Ti4MoIr3 (space group I4/mmm)
functional: DFT-HSE06
V/N: 14.8 Å³ per atom

Cu4AlGa2BS8 (space group C2)
functional: DFT-HSE06
unit-cell parameter a: 7.447 Å
unit-cell parameter b: 10.13 Å
length of lattice vector c: 7.465 Å
D_calc: 4.055 g/cm3
mean nearest-neighbour distance: 2.170 Å
angle β between the conventional lattice vectors a and c: 90.15 degrees

Hf2MnIn (space group P4/mmm)
functional: M06-SX
D(E) averaged from about 0.2 eV below to about 0.2 eV above EF: 0.203 states/eV per atom
Fermi velocity averaged over the Fermi surface: 5.410 10⁵ m/s

K2Li2MoO4 (space group C2/m)
functional: CHGNet 0.3.0 (machine-learned potential)
lowest optical phonon frequency at Γ (imaginary shown as negative): 88.63 cm^-1